Within HSE06, Sr2PCl in I4_1/amd, tetragonal is found to have a calculated minimum vertical gap between the valence and conduction bands of 1.96 eV.

Within r²SCAN, KO3 in Imm2, orthorhombic (remark: the magnetic order is undecided) is found to have a max. atomic moment of 0.29 Bohr magnetons, a J_s of 0.00 T and a magnetic energy difference ΔE = E_other − E_FM (lowest-energy other order) of 0.0 meV per magnetic atom.

FeTlI3 in Pnma, orthorhombic was studied in r2SCAN+U, where its maximum altermagnetic spin splitting equals 0.08 eV, its mean altermagnetic spin-splitting energy ⟨ΔE⟩ equals 0.008 eV and its energy of the lowest non-altermagnetic order relative to the lowest altermagnetic order equals 0.4 meV per magnetic atom.

Tc2BiNaO6 in R3, rhombohedral was studied in r2SCAN+rVV10, where its mass per unit volume equals 7.33 g/cm3, its energy relative to competing phases equals 17 meV/atom and its E_coh per atom equals 5.06 eV atom⁻¹.

YAu8 in I4/mmm was studied in r²SCAN, where its enthalpy of formation equals -0.29 eV atom⁻¹.

Within r²SCAN, Al2YLaO6 in R32, rhombohedral is found to have a calculated minimum vertical gap between the valence and conduction bands of 5.09 eV.

Within DD-r2SCANH with spin-orbit coupling, LiGaB2O5 in Pna21 is found to have an E_g^dir − E_g (DD-r2SCANH) of 0.02 eV.

Within HSE06, ZnCuKF6 in F-43m, cubic is found to have a J_s of 0.00 T.